Calculated properties

r2SCAN run on Cu9AuSn2 (P4/mmm) finished: lowest ω_opt(Γ) (< 0 if imaginary) = 63.56 1/cm
PBEsol run on Co2NiIn3 (P4/mmm, #123) finished: density of states N(E) averaged over approximately EF ± 0.2 eV = 0.556 states/eV per atom, spin polarisation near the Fermi level = 7.65 %, maximum local spin moment = 0.586 μ_B